DFT (PBEsol) gives SrCaTi2O6 (I-42m) (remark: doubtful: the cell and its end members may not have kept one structure) a mixing energy relative to SrTiO₃ and CaTiO₃ in the I4/mcm structure of 6.355 meV/atom.